First-principles data

## MAX-phase Ti2GaN, Hg at the Ga position, 1 out of 8
GGA-PBEsol results
substitution energy E_sub: 0.80 eV

## BiAsSe3, neutral Se vacancy (next to 3 Bi) in a sheet, 45-atom cell
HISS+SOC results
remark: doubtful
ionization potential: 5.67 eV

## CsCdBr3 (P63/mmc), neutral Cd vacancy, 30-atom cell
AM05 results
remark: doubtful: the moment doesn't fit the electron count, so bands are partly filled on this k-mesh
total spin moment per cell: 0.921 μ_B
largest single-site spin moment (m_max): 0.070 μ_B

## (1 0 0) Cs2N3Br surface (#127), 12.5 Å thick
WC results
ionization potential: 5.03 eV

## YInAl2N4 (#82)
HSEsol results
calculated widest band gap in the vicinity of the Fermi level: 2.975 eV
calculated E_gap (HOMO-LUMO): 2.975 eV

## In4Ga3Te6Se (#2), neutral Te-site vacancy (next to 2 Ga and 4 In), 28 atoms per supercell
DFT-LDA results
density of states within about 0.4 eV of the Fermi energy: 0.375 states/eV per atom

## Y4GeBiTe2 (#10)
PET-MAD-S 1.6 (machine-learned potential) results
average volume per atom: 29.3 A^3/atom

## Y2Zn2Al (P4/mbm), (100) surface, 6.9 Å film
r2SCAN+rVV10 results
work function Φ: 2.98 eV

## TiGeO4 (#47), Hf at the Ti position (site 1 of 2), 1 out of 8
r2SCAN+rVV10+SOC results
substitution energy E_sub: -0.60 eV

## Mg4Ag3Sn (R-3m), (11-20) surface, 7.1 Å film
GGA-PBEsol results
density of states within about 0.2 eV of the Fermi energy: 0.302 states/eV per atom

## (0 1 0) BaPd2SnSb surface (#11), 4.7 Å thick
GGA-PBEsol results
density of states within about 0.2 eV of the Fermi energy: 0.762 states/eV per atom

## antiperovskite Sc3InN (Pm-3m), Be substituting for In, 1 in 8
HSE06 hybrid DFT results
density of states within about 0.4 eV of the Fermi energy: 0.361 states/eV per atom

## Cd3Zn2S2Se3 (R3m)
Stillinger-Weber (force field) results
bulk modulus K: 66 GPa

## Na2CaSnBr6 (#146), neutral Na-site vacancy (site 1 of 2), 30 atoms per supercell
r2SCAN meta-GGA results
calculated widest band gap in the vicinity of the Fermi level: 3.290 eV
calculated E_gap (HOMO-LUMO): 0.268 eV

## MgZn5STe3Se2 (Pm)
HSE06 hybrid DFT results
average volume per atom: 26.0 A^3/atom

## (1 1 0) ZrSnTe4 surface (#74), 8.4 Å thick
HSEsol results
calculated band gap: 0.25 eV

## CaMn2NP (Cmcm), (100) surface, 7.1 Å film
BEEF-vdW results
remark: doubtful
work function Φ: 3.87 eV

## HfTeHI (#160), 2D slab, layer number N = 1
rVV10 results
calculated band gap: 1.75 eV

## antifluorite dipotassium polonide
WC results
remark: doubtful
harmonic average of the effective mass of holes over crystal directions: 2.075 m₀

## In5As4Sb (Cm), neutral In vacancy (next to 4 As), 30-atom cell
HSE06 hybrid DFT results
calculated widest band gap in the vicinity of the Fermi level: 0.253 eV
calculated E_gap (HOMO-LUMO): 0.000 eV

## (1 0 0) Ni3Cu4 surface (#12), 5.4 Å thick
r2SCAN+rVV10 results
calculated band gap: 0.00 eV

## lithium zinc orthophosphate (LiZnPO4) (#82)
r2SCAN meta-GGA results
electron effective mass: 0.54 m₀

## Ca4SbTe2Br (#66)
r2SCAN meta-GGA results
harmonic average of the effective mass of holes over crystal directions: 0.373 m₀
median energy of optical transitions: 4.795 eV

## (11-20) CsNaPH surface (#156), 10.2 Å thick
r2SCAN+D3(BJ) results
E_vac − E_CBM: 1.69 eV

## Pt3In2 (P63/mmc), Rh substituting for Pt, 1 in 24
r2SCAN meta-GGA results
lattice parameter along the a axis: 5.608 angstrom
cell length c: 13.81 angstrom
average nearest-neighbor distance at the 11-coordinate dopant site: 2.808 angstrom
atomic volume change ΔΩ/Ω0: -0.234 %

## Hg2ZnS3 (C2), Cu substituting for Hg, 1 in 8
GGA-PBEsol results
remark: doubtful: the moment doesn't fit the electron count, so bands are partly filled on this k-mesh
total spin moment per cell: 0.656 μ_B
largest single-site spin moment (m_max): 0.192 μ_B

## orthorhombic platinum monosilicide (#62), Re at the Pt position, 1 out of 16
PET-OMat-S (machine-learned potential) results
substitution energy E_sub: 0.82 eV

## CaPt3Cu2 (P6/mmm), neutral Ca interstitial, 36-atom cell, from the pure elements
GGA-PBEsol results
remark: doubtful
formation energy: -0.18 eV

## Fe4IrAl5 (P4/mmm), (110) surface, 8.2 Å film
MACE-MPA-0 (machine-learned potential) results
E_surf: 1.77 J/m^2

## Hf4TaSe5Te5 (#156), La at the Hf position (site 4 of 4), 1 out of 12
r2SCAN+D3(BJ) results
lattice parameter along the a axis: 3.842 angstrom
cell length c: 32.56 angstrom
average nearest-neighbor distance at the 6-coordinate dopant site: 3.067 angstrom
atomic volume change ΔΩ/Ω0: 1.738 %

## Nb4AlC2As (#187), neutral Al self-interstitial, 32 atoms per supercell
SG4 results
density of states within about 0.4 eV of the Fermi energy: 0.387 states/eV per atom

## MgHg2Te3 (Imm2)
HSE06 hybrid DFT results
calculated widest band gap in the vicinity of the Fermi level: 0.924 eV
calculated E_gap (HOMO-LUMO): 0.924 eV